Computed values

Crystal & System & Theory & Remark & C_Q(¹⁷O) [MHz] \\
\hline
InGaZnO$_4$ (amorphous, low density, 4.75 g/cm³) & O atom (bonded to 3 In; 3.12 Å from the defect) at an O vacancy holding two H (charge +2; as one H on metal and a hydroxyl; the missing O was bonded to 2 In, 1 Ga and 1 Zn; nearest metals Zn at 2.0 Å, Ga at 2.1 Å, In at 2.6 Å, In at 2.7 Å and Ga at 3.3 Å) & LAK on r2SCAN geometries & such values missed their lab check; a learned potential made the glass & 4.89 \\